Simulation summary

## monoclinic HfO2 (P21/c), Y on Hf's site next to a vacancy of O, charge 0, spin 1/2, on the O site with 3 Hf at a mean 2.08 Å, about C1 symmetry, nucleus: Hf with 6 O at 2.03 to 2.22 Å, with the most spin
DD-PBE0 on HSE06 geometries results
remark: hardly checked against measurements for such a metal; the orbital term is left out, and may be large; the isotropic part lacks core polarization
A_iso(¹⁷⁷Hf): 173 MHz
¹⁷⁷Hf anisotropic hyperfine parameter b (A∥ = a + 2b): 14.2 MHz